First-principles data

We ran LAK on r2SCAN geometries on a Ga atom (neighbours O at 1.74, 1.76 and 1.78 Å; nearest metal Ga at 3.07 Å; 2.49 Å from the defect) at an O vacancy (charge +2; the missing O was bonded to 1 In, 1 Ga and 1 Zn; nearest metals Zn at 2.2 Å, Ga at 2.5 Å, In at 2.7 Å, Ga at 3.2 Å and In at 3.4 Å) in amorphous InGaZnO4 generated with a cooling rate of 3 K/ps (remark: such values missed their lab check; a learned potential made the glass) and found that its ⁷¹Ga quadrupolar coupling constant C_Q is 65.8 MHz and its quadrupolar asymmetry parameter η_Q is 0.21.